Calculated properties

At the HSEsol level, ScTiCu4Al2 in P4/mmm, #123 shows a density of states within about 0.4 eV of the Fermi level of 0.230 states/eV per atom.

At the HSE12 level, SrMnTeO6(11-20) surface in P312, #149 (thickness t = 7.6 Å) shows a calculated band gap of 3.59 eV.

According to r²SCAN, PtAu3In2(100) surface in C2/m, #12 (thickness t = 6.3 Å) has a mean distance to the nearest neighbour of 2.688 Å, a distance between the film's outermost nuclei of 5.724 Å and a shortest distance between two atoms of 2.634 Å.

At the r²SCAN level, Sc2CoSnO6 in R3, #146 shows a lattice constant a of 5.299 Å and a lattice constant c of 14.23 Å.

According to r²SCAN, La2ZnVO6 in R-3, #148 has a largest spin moment on one atom of 0.833 μB.

According to HSE, Hf6AlAs2(10-10) surface in P-62m, #189 (thickness t = 6.3 Å) has a density of states within about 0.2 eV of the Fermi level of 0.590 states/eV per atom.

At the r²SCAN level, Au substituting for Ni in Mg4NiCu2 in R-3m (1 in 4) shows a lattice constant a of 4.391 Å, a lattice constant c of 21.19 Å, a mean distance from the doped site to its 14 nearest neighbours of 2.876 Å and a change in volume per atom of 1.707 %.

At the HSE12s level, Mo3S3SeTe2 in Cm, #8 shows a mean electron effective mass of 0.69 m_e.

At the r²SCAN level, substitutional ruthenium on the tungsten site (Ru_W) in Ba2WO5 in Pnma, #62 (site fraction 1/4) shows a lattice constant a of 7.394 Å, a lattice constant b of 5.742 Å, a lattice constant c of 11.51 Å, a mean distance from the doped site to its 6 nearest neighbours of 1.940 Å and a change in volume per atom of -0.528 %.

At the BEEF-vdW level, a neutral Se-on-S antisite (next to 3 Ga) in In2Ga2SSe3 in Pm (32-atom cell) shows a calculated widest gap near the Fermi level of 0.769 eV and a calculated gap between filled and empty levels of 0.769 eV.

At the PET-MAD-S 1.6 (machine-learned potential) level, RbNa2TaSe4 in I-42m, #121 shows an elastic constant C11 of 40.76 GPa, an elastic constant C12 of 15.31 GPa, an elastic constant C13 of 12.15 GPa, an elastic constant C33 of 24.42 GPa and an elastic constant C44 of 5.33 GPa.

According to GAM, an ultrathin sheet of TiCo2Se3 in P2_1/m, #11 (1-layer-thick film) has a net magnetic moment of 0.60 μB/atom.

At the r²SCAN level, Cs2Ge3Te5(010) surface in C2/m, #12 (thickness t = 4.3 Å) shows a mean distance to the nearest neighbour of 2.848 Å, a distance between the film's outermost nuclei of 3.357 Å and a shortest distance between two atoms of 2.530 Å.

At the rVV10 level, Pt3TeS4Se in R3 shows a volume of 20.8 Å³/atom.

According to GGA-PBEsol, a neutral O vacancy (site 1 of 2) in TiVO3 in R32 (40-atom cell) (remark: not the ground state) has a density of states within about 0.4 eV of the Fermi level of 0.567 states/eV per atom, a spin polarisation near the Fermi level of 29.45 %, a net spin moment of the cell of 13.01 μB and a largest spin moment on one atom of 1.368 μB.

At the r²SCAN level, TaV2N(010) surface in C2/m, #12 (thickness t = 4.4 Å) shows a density of states within about 0.2 eV of the Fermi level of 0.906 states/eV per atom.

At the r²SCAN level, the (110) surface of Zr2RuPd in P4/mmm (6.8 Å film) shows a density of states within about 0.2 eV of the Fermi level of 0.682 states/eV per atom.

According to HISS, substitutional yttrium on the calcium site (Y_Ca) in Ca2Pd3Zn in R-3m, #166 (site fraction 1/8) has a density of states within about 0.4 eV of the Fermi level of 0.284 states/eV per atom.

According to r²SCAN, La2Pt2Pd4B in I4/mmm, #139 has a density of states within about 0.4 eV of the Fermi level of 0.331 states/eV per atom.

According to r²SCAN, Sr6Cu5AgZn6 in P-6, #174 has a formation energy of -0.08 eV/atom.

At the GGA-PBEsol level, ordered Cd0.4Zn0.6S0.8Se0.2 in Imm2, #44 shows a hole mass (harmonic mean over directions) of 0.328 m_e, a shear modulus (Hill average) of 24.94 GPa, a Young's modulus (Hill average) of 66.74 GPa, a Poisson's ratio (Hill average) of 0.338 and a longitudinal speed of sound in a polycrystal of 4.622 km/s.

At the HSE level, substitutional sulfur on the selenium site (S_Se) (next to 3 Cr and 1 Mn) in AgCr4MnSe8 in I-4m2, #119 (site fraction 1/16) (remark: doubtful: it includes the strain energy of another functional's geometry) shows a substitution energy of -0.19 eV.

At the SevenNet-l3i5 (machine-learned potential) level, Ga substituting for Si in Fe5Al2Si in Fmmm (1 in 4) shows a substitution energy of 1.10 eV.

According to GGA-PBEsol, substitutional titanium on the tantalum site (Ti_Ta) in CuTa2O6 (copper(II) tantalate) in Imm2, #44 (site fraction 1/8) has a net spin moment of the cell of 3 μB and a largest spin moment on one atom of 0.575 μB.

According to GGA-PBEsol, Ni2AuSn2 in P3m1, #156 has a lowest optical phonon at the zone centre (negative if imaginary) of 64.45 cm⁻¹.

At the HSE level, BaAg2Te2 in Pnma, #62 shows a calculated band gap of 1.55 eV.

At the PET-OMAD-S+D3(BJ) (machine-learned potential) level, alpha-cristobalite germanium(IV) oxide(100) surface in P4_12_12, #92 (thickness t = 5.0 Å) shows a surface energy of 0.70 J/m2.

At the HSE level, a neutral carbon monovacancy (V_C) (3-fold site) in Hf6C5 in R-3m, #166 (33 atoms per supercell) shows a density of states within about 0.4 eV of the Fermi level of 0.353 states/eV per atom.

According to r²SCAN, Ta7NbC8 in R-3m has a lattice constant a of 3.157 Å and a lattice constant c of 61.86 Å.

According to HSE, a neutral silicon self-interstitial (Si_i) in Sr3Pd3Si in P-1, #2 (28 atoms per supercell) has a density of states within about 0.4 eV of the Fermi level of 0.387 states/eV per atom.

At the r²SCAN level, NbRu2Fe(110) surface in P4/mmm, #123 (thickness t = 11.0 Å) shows a work function of 4.60 eV.

According to HSE, the (10-10) surface of MgCN2 (magnesium carbodiimide) in R-3m, #166 (thickness t = 4.7 Å) has a calculated band gap of 1.01 eV.